First-principles data

- In₄GeSb₂Po (I-42m, tetragonal): r²SCAN+rVV10 interband imaginary permittivity ε″ at 3 eV 11, interband imaginary permittivity ε″ at 5 eV 9.5